Calculated properties

reaction Ir(MeCp)(cod)* → Ir(cyclo[CCH2CH2CHCHCH2CH2CH])(MeCp)* + H* on Ir(111) precovered with 5.0 O per nm², 1.61 nm² cell, cod: 1,5-cyclooctadiene by optB88-vdW//rev-vdW-DF2 (remark: the same calculation in rev-vdW-DF2 missed its lab check on clean surfaces' barriers; an adsorbate's ring lies on the surface, and has nearly left its metal) → reverse activation barrier from the separately adsorbed products 2.47 eV
elementary step CH3OH* → CH3* + OH* over Mo(110) at a (Cp) precoverage of 2.3 per nm², 1.75 nm² surface supercell by RPBE//rev-vdW-DF2 → reverse activation barrier from the separately adsorbed products 2.37 eV
reaction SiCl* → Cl* + Si* on Ru/Si-terminated CsCl-type RuSi(110) precovered with 6.2 P per nm², 0.97 nm² surface supercell by rev-vdW-DF2 (remark: this method missed its lab check on clean surfaces' barriers; the surface itself rearranges; the barrier may be too high, as the path starts above the reactants' lowest state) → reverse activation barrier from the separately adsorbed products 0.05 eV
reaction HF* → F* + H* on Si-terminated PtSi(011) (axes b < a < c) precovered with 5.7 F per nm², 1.58 nm² surface supercell by rev-vdW-DF2 (remark: this method missed its lab check on clean surfaces' barriers; the surface itself rearranges; the layer rearranges into a lower form than its reference; an adsorbed state may be short-lived; counts from the reactant's rearranged layer; the top may be too high, as its layer is in a higher form than the reactant's) → reverse activation barrier from the separately adsorbed products 1.56 eV
the reaction CH3CH2OH* → CH3CHOH* + H* on Ru(0001) precovered with 1.3 dmbd per nm², 1.59 nm² cell, dmbd: 2,3-dimethylbutadiene by RPBE//rev-vdW-DF2 → reverse activation barrier from the separately adsorbed products 0.66 eV
SiH3Cl* → SiH3* + Cl* elementary reaction on Si-terminated Mo3Si ((110) facet) with an Cl precoverage of 8.9 per nm², 1.35 nm² surface supercell by RPBE//rev-vdW-DF2 (remark: the layer rearranges into a higher form than its reference, and a lower one may exist; the saddle has no imaginary mode on a rigid slab; DFT didn't follow the whole path) → reverse activation barrier from the separately adsorbed products 0.99 eV
transfer of one hydrogen atom from CH3CH2OH* to the surface, leaving CH2CH2OH*, on Rh(111) initially covered with 1.9 Cp rings/nm², 1.57 nm² surface supercell by RPBE//rev-vdW-DF2 → reverse activation barrier from the separately adsorbed products 0.63 eV